DFT results

Within optB86b-vdW on r²SCAN geometries, vacancy-mediated migration of Ta in V₂N (space group P3̄1m, trigonal) (on V's site, paired with a vacancy of V, rich limits set by the pure elements or spontaneous vacancies, ignoring other compounds) (remark: the same calculation in r2SCAN missed its lab check; diffusion in real samples may be far faster) is found to have a Q with thermal equilibrium vacancies (V-rich limit) of 5.42 eV and a Q with thermal equilibrium vacancies (N-rich limit) of 3.78 eV.
Within rev-vdW-DF2, SiH3N(CH3)2 adsorbed on Si-terminated Mo3Si(110) precovered with 3.0 CO per nm² (1.35 nm² cell) (remark: this method missed its lab check on clean surfaces) is found to have an E_ad (negative = bound) of -2.30 eV and a change in E_ads with respect to the pristine surface (positive = less strongly bound) of -0.03 eV.
a single W adatom on Mo(110) with Mn in a quarter of its top layer was studied in transition-state theory on RPBE with PBEsol's prefactor (remark: not checked against measurements; the added element's arrangement is assumed), where its Γ_hop per path in the easiest direction at 25 °C equals 0.0017 s⁻¹, its Γ_hop per path in the easiest direction at 100 °C equals 1.8 s⁻¹, its Γ_hop per path in the easiest direction at 250 °C equals 5100 s⁻¹ and its Γ_hop per path in the easiest direction at 400 °C equals 420000 s⁻¹.
Within HSE06-D3(BJ)//r²SCAN+rVV10, the etch step (*Si)2(*SiH)Si• + IF5(g) → (*Si)2(*SiH)SiF + IF4(g) (the dangling bond taking F from IF5) on hydrogen-passivated Si(100)-2×1 surface with one hydrogen atom on each dimer atom (1.18 nm² cell) (remark: its k-points omit Γ, so the gap may be too wide) is found to have a calculated energy gap E_g of the thin slab with its surface states prior to the reaction of 1.47 eV, a HOMO level of the slab before the etch step (E_vac = 0) of -5.29 eV, an energy of the lowest unoccupied state of the initial slab, referenced to vacuum of -3.82 eV and a calculated E_g of the thin slab at the TS, surface states included of 1.06 eV.
Within hybrid DFT (HSE06), an O vacancy with 2 N in place of 2 O beside it near the interface of Al2O3 on cation-terminated In0.5Ga0.5As(001) (0.1 Å into the In0.5Ga0.5As from interface 1, the upper cation-terminated (001) face of In0.5Ga0.5As against Al2O3) (remark: one site in one model; this method missed its lab check) is found to have an isotropic 14N hyperfine splitting constant of the atom bearing the most spin density, in the +2 charge state of 12.8 MHz.
A surface Zn atom (bonded to 3 O, and to N of the adsorbate; 1.1 Å below the adsorbate-free surface's top heavy atom) beside the adsorbed product of the step O-Sn(NMe2)3* + H2O → O-Sn(NMe2)2(OH)* + HNMe2 (earlier: Sn(NMe2)4 binds at O-H and loses NMe2 as HNMe2) on ZnO(0001) (wurtzite, hydroxylated, 5.6 bridging OH/nm²) (coverage 0.92 per nm²) was studied in r²SCAN ΔSCF on r²SCAN+rVV10 geometries (remark: its lab check passed, but had no case like this; the slab has an unscreened polarization field; the slab's own field lowers the top's lines by roughly 0.2 eV against the substrate's; its calibration, in a metal, may not carry over; the product may have lower forms), where its Zn 2p3/2 BE (vs. E_vac of the adsorbate-free surface, one-point calibration to experiment) equals 1024.34 eV.
Within rev-vdW-DF2, the reaction Ru(PhEt)(chd)* + O* → Ru(cyclo[CH2CHCHCHCHCH])(PhEt)* + OH* on Ru(10-11) (PhEt: ethylbenzene, chd: 1,3-cyclohexadiene) (remark: a lower path, on which other bonds change too, may exist) is found to have a breaking C-H bond distance at the TS of 1.50 Å, a H···O distance in the TS geometry (bond making) of 1.20 Å, a transition-state imaginary-mode wavenumber with immobile slab atoms, sign dropped of 1615 cm⁻¹, a Q_ads^TS (Bader, net) of -0.76 e and a ΔZPE‡ (forward) of -0.20 eV.
Co-segregated Ir(111)/TiN(001) coincidence interface (one solute atom per 1.02 nm², matched at 16:11 surface cells, rotated by 4.3°, TiN strained by 3.6% and 0.3%) was studied in DFT (r2SCAN) (remark: this method missed its lab check; an idealized interface, with no sites tried inside the TiN), where its Rice-Wang strengthening energy per solute atom (positive = strengthening, negative = embrittling), solute remaining on the TiN surface equals 2.56 eV and its change in Griffith work of interfacial separation due to the solute, per unit area, solute on the TiN free surface after cleavage equals 0.40 J m⁻².
interstitial O near the interface of amorphous La2O3 on amorphous SiO2 (3.3 Å into the amorphous La2O3 from interface 1, bonded to 3 La + 1 O at charge 0, bonded to 4 La at charge -2) was studied in DFT (r2SCAN) (remark: one site in one model; the defect moves or rebonds away from this site; not converged with the cell's size; the same calculation in HSE06 missed its lab check), where its (0/-2) charge transition level above the VBM of amorphous La₂O₃ equals 0.94 eV.
Within RPBE on r²SCAN+rVV10 geometries, a shorted FeCAP made of (001)-oriented Pca21 ZrO₂ and Mo(110) electrodes (8 cation planes thick, bcc Mo strained to fit the film, abrupt single-domain model, polarization counted from cubic fluorite, with 1 O added for each outermost cation at its top interface) (remark: not checked against measurements) is found to have an up-minus-down polarization difference in n-type SBH, averaged over both electrodes of -0.10 eV.
Within PBE0-D3(BJ)/SMD//B3LYP-D4, the aqueous oxidation of the Si-Ge bond of SiF3-Ge(GeH3)3 (a cluster model of SiGe) by H2O2 (3 further explicit waters, etchant at 1 mol/L, multistep oxidation) (remark: this method missed its lab check; the change with temperature is unreliable; ωB97M-V's barriers for Ge and SiGe are far above those from measured etch rates) is found to have a log10 k (Eyring, per bond, k in s⁻¹, 80 °C, 1 M etchant) of 4.0.
A C atom (in a molecule with no bond to the surface; bonded to 3 H and N; one of 8 alike) of intact adsorbed Sn(NMe2)4 on (0001) surface of β-Si₃N₄ with NH₂ and NH coverages of 6.0 and 6.0 nm⁻² (coverage 0.67 per nm²) was studied in r²SCAN on r²SCAN+rVV10 geometries, where its Bader charge on C in the ground state equals 0.40 e, its QTAIM charge of C in the presence of the core hole, including the hole's charge equals -0.74 e, its ΔN_Bader of the adsorbate (core-hole state minus ground state, overestimates charge transfer) equals 0.05 and its range of initial-state C 1s core-level shifts among like atoms (max − min) equals 0.33 eV.
FeAl (space group Pm3̄m, cubic) (in tension along [111], other stresses relaxed) was studied in DFT (r2SCAN) (remark: a lower, probably false magnetic state was set aside; run without spin, though a magnetic state lies lower at the highest stress; past the first instability in r2SCAN), where its lowest normal-mode frequency of a small supercell at tensile strain ε = 17.5% (centre-of-mass translations omitted, negative for an unstable mode) equals -1.22 THz and its lowest normal-mode frequency of a small supercell at tensile strain ε = 20% (centre-of-mass translations omitted, negative for an unstable mode) equals -3.14 THz.
Within HSE06 ΔSCF on r²SCAN geometries, a Zn atom (with a share of the trapped electrons; neighbours O at 1.94, 1.99 and 2.01 Å; nearest metal In at 2.61 Å; 2.53 Å from the defect) at an O vacancy holding one H (charge -1; as H on metal; the missing O was bonded to 1 Ga and 2 Zn; nearest metals Ga at 1.8 Å, Zn at 1.9 Å, Zn at 2.5 Å, Ga at 2.9 Å and Zn at 3.4 Å) in non-crystalline In–Ga–Zn oxide with [In]:[Ga]:[Zn] = 1:3:6 (remark: not checked against measurements; a learned potential made the glass; it may ionize in a larger cell; metals trap two of the electrons, and in HSE06 such forms are almost never as stable as charge +1; without the cell's charged background, about 0.2 eV higher per unit of positive charge) is found to have a zinc 2p core-level binding energy minus its mean value in the film without defects of -0.33 eV.
Within DFT (r2SCAN), an O atom (bonded to 3 In and 1 Ga at 1.94 to 2.32 Å) in amorphous In-Ga mixed oxide with a molar In-to-Ga ratio of 2:1 (defect-free, quenched sample 6) (remark: such values missed their lab check; a learned potential made the glass) is found to have a ¹⁷O quadrupolar coupling constant C_Q of -2.67 MHz and an electric field gradient asymmetry parameter of 0.83.
Ga on Ti's site in TiN (space group Fm-3m) (rich limits set by the pure elements or spontaneous vacancies, ignoring other compounds) was studied in PBEsol on r²SCAN geometries (remark: not checked against measurements), where its heat of solution of bulk gallium at the Ti-rich limit equals 3.32 eV and its heat of solution of bulk gallium at the N-rich limit equals 0.78 eV.
Within ωB97M-V/C-PCM//B3LYP-D4, aqueous Si-O scission with HF as the etching species (SiF₃-OSi(OH)₃ cluster for SiO₂) (6 further explicit waters, etchant at 1 mol/L, associative path) (remark: this method missed its lab check) is found to have a relative Gibbs energy of intermediate 3 (adduct, 25 °C, separated reactants = 0) of -5.3 kJ/mol, a G_TS4 − ΣG(isolated reactants) at 25 °C (cleavage of the Si–O bond and transfer of H) of 23.3 kJ/mol and a ΔG of the product complex vs. separated reactants (25 °C) of 16.4 kJ/mol.
Within r²SCAN+rVV10, the reaction Zr-O + NH3 → Zr-NH2 + H-O of one molecule with one Zr-O bond in non-crystalline Zr₂Al₂O₇ (at one 2.03 Å bond picked for a low transition state and for a low product, with the attacked Zr bonded to 7 O, and the leaving O to 1 Al and 2 Zr at angles of 104° and 129° to the bond) (remark: a learned potential made the glass; other bonds change too; the attacked bond doesn't fully break) is found to have a ZPE correction to the barrier measured from the separated reactants (free gas and empty glass) of 0.05 eV and a zero-point energy correction to the reaction energy (relative to the free gas and the empty glass) of 0.13 eV.
Within harmonic transition-state theory on optB88-vdW//rev-vdW-DF2, the reaction Ni(CO)4* → Ni(CO)3* + CO* on Si-terminated NiSi2(111) precovered with 2.6 N(CH3)2 per nm² (1.15 nm² cell) (remark: the same calculation in rev-vdW-DF2 missed its lab check on clean surfaces' barriers; may be too fast, as any rise to the separated fragments isn't counted) is found to have a log10 of the reactive uptake coefficient at 300 °C, excluding site blocking by the layer of -8.1.
Within rev-vdW-DF2, the band of the O-H stretch of OH bonded to Si (one mode per cell) at the reacting site after the step Al-O-H* + HfCl4 → Al-O-HfCl3* + HCl (earlier: AlMe3 monomer binds at O-H and loses Me as CH4, then H2O replaces the grafted group's Me with OH, releasing CH4 (twice)) on OH-terminated α-cristobalite SiO₂(101) with 4.9 single Si-OH groups per nm² (1.6 nm² cell) (remark: such values missed their lab check in r2SCAN+rVV10; the product may have lower forms) is found to have an ω_harm of 3683 cm⁻¹.
Within DFT (r2SCAN), IrO₂ (space group P4₂/mnm, tetragonal) (rutile-type structure, in shear on (110) along [001], other stresses relaxed) is found to have a strain normal to the shear plane at 1.4% shear strain of 0.0 %, a strain normal to the shear plane at 3.5% shear strain of 0.0 %, a strain normal to the shear plane at 7% shear strain of 0.1 %, a strain normal to the shear plane at 10.5% shear strain of 0.2 %, a strain normal to the shear plane at 14% shear strain of 0.3 % and a strain normal to the shear plane at 17.5% shear strain of 0.6 %.
volume diffusion of chromium in copper was studied in DFT (PBEsol) (remark: the same calculation in r2SCAN missed its lab check), where its energy penalty for substitutional occupancy by Cr relative to its most stable state there equals 0.00 eV and its energy of the Cr_Cu–v_Cu pair above the most favourable Cr configuration there equals 1.27 eV.
S on As's site in Al8SbAs7 (space group F-43m) (an ordered alloy, on the 24g site with 4 Al neighbours at a mean 2.47 Å, in the growth that favours it most, with chemical potentials relative to the elements of -2.07 eV for S and -1.25 eV for As) was studied in r²SCAN with HSE06 band edges (remark: not checked against measurements), where its formation energy at the VBM for charge state +1 equals -0.52 eV, its formation energy at the VBM for charge state -1 equals 3.04 eV and its defect formation energy with E_F halfway between the VBM and CBM equals 0.31 eV.
Within r²SCAN+rVV10, the reaction Nb-O + H2S → Nb-SH + H-O of one molecule with one Nb-O bond in amorphous Nb2O5 (at one 1.83 Å bond picked for a low product, with the attacked Nb bonded to 5 O, and the leaving O to 2 Nb at an angle of 109° to the bond, with the molecule beside it, before it reacts) (remark: a learned potential made the glass) is found to have a Nb–O distance (attacked atom to leaving atom) of 1.84 Å, a Nb–S_mol distance at the attacked Nb of 2.68 Å, a d(S_molecule–H_transferred) of 1.36 Å and a leaving O–transferred H separation of 2.48 Å.
The (Cd_Ga–Ge_Ga) defect complex in GaN (charge +1, spin 1/2, about C1 symmetry, nucleus: Cd with 4 N at 2.13 to 2.27 Å, part of the defect, 2.27 Å from the atom with the most spin) was studied in hybrid DFT (HSE06) (remark: the isotropic part lacks core polarization), where its isotropic hyperfine parameter a(¹¹¹Cd) equals 449 MHz and its anisotropic ¹¹¹Cd hyperfine coupling constant b (A∥ = a + 2b) equals -48.3 MHz.
polar orthorhombic (Pca21) ZrO2 with Sc on 6.25% of the cation sites, compensating vacancies on 1.56% of the O sites and uncompensated vacancies on 3.12% of the O sites (stress-free, one quasi-random Zr30Sc2O61 cell, uniform polarization reversal with the polar and spacer layers swapping roles) was studied in DFT (PBEsol) (remark: not checked against measurements), where its energy of the polarization-reversed state with respect to the starting state, for a fixed dopant arrangement equals 17.0 meV per formula unit and its half of the polarisation reversal 2P_s along the c-axis equals 53.6 μC cm⁻².
Within r²SCAN on r²SCAN+rVV10 geometries, intact adsorbed ZrCl4 on bare GaAs(110) surface (coverage 0.74 per nm²) is found to have a ΔE_vac (adsorbate-covered minus adsorbate-free surface) of 0.48 eV.
Within r²SCAN ΔSCF, the O atom (of those within 4 Å) whose 1s level changes most at an O vacancy holding two H (charge 0) in amorphous In-Ga-Zn oxide (In:Ga:Zn = 10:1:1) (remark: not checked against measurements; a learned potential made the glass; some sites include a lasting rearrangement of the glass) is found to have a ΔE_B(O 1s) relative to the O average in the defect-free film (mean of 7 sites) of -0.04 eV, an O 1s binding energy minus its mean over O atoms in the defect-free film, lowest of 7 sites of -0.70 eV, a maximum ΔE_B(O 1s) over 7 sites, referenced to the mean for O in the defect-free film of 0.37 eV and an intersite spread in the chemical shift of the O 1s photoelectron binding energy (1σ, 7 sites) of 0.36 eV.
Within r²SCAN with half a core hole, an O atom (neighbours Ga at 1.83 Å (which has 4 O), Ga at 1.91 Å (5 O), Zn at 1.91 Å (4 O); 1.79 Å from the defect) at an O vacancy (charge +2; the missing O was bonded to 1 In, 1 Ga and 1 Zn; nearest metals Zn at 1.7 Å, Ga at 1.9 Å, In at 2.3 Å, Ga at 3.5 Å and Ga at 3.8 Å) in non-crystalline In–Ga–Zn oxide with [In]:[Ga]:[Zn] = 2:3:1 (remark: such values missed their lab check; a learned potential made the glass) is found to have an oxygen K-edge absorption threshold shift ΔE relative to the same atom in the absence of the defect of 0.71 eV and an O K-edge XAS spectral centroid relative to that of the same atom in the absence of the defect of 0.29 eV.
Within r²SCAN + T-matrix, a Sb_C center in 4H-SiC (4H polytype, hexagonal (h) C site, neutral, 1 unpaired electron) (remark: not checked against measurements; leaves out scattering by the defect's spin or reorientation) is found to have a ν_res, lowest resonant scattering frequency of phonons, sharp or broad, from phase shifts of 3.9 THz.
The (La_Al–Mg_Al) defect complex in alpha-Al₂O₃ (space group R3̄c, rhombohedral) (charge 0, spin 1/2, about C1 symmetry, nucleus: O with 2 Al at 1.87 to 1.92 Å, 1 Mg at 2.00 Å, 1 O at 2.12 Å and 1 La at 2.18 Å, 2.12 Å from the atom with the most spin) was studied in hybrid DFT (HSE06), where its smallest-magnitude principal value of the ¹⁷O hyperfine tensor equals -6.83 MHz, its principal component of A(¹⁷O) with the second-largest magnitude equals -7.30 MHz, its oxygen-17 hyperfine interaction tensor eigenvalue farthest from zero equals -215 MHz and its A_iso^core(¹⁷O) equals 58.0 MHz.
Within r²SCAN+rVV10, orthorhombic Pca2_1 HfO₂:Sr (3.12% of cation sites) with compensating vacancies on 1.56% and additional uncompensated vacancies on 3.12% of the O sites (stress-free, one quasi-random Hf31SrO61 cell) (remark: not checked against measurements) is found to have an a-axis length of 5.242 Å, a cell parameter b of 5.017 Å and a c-axis lattice constant of 5.052 Å.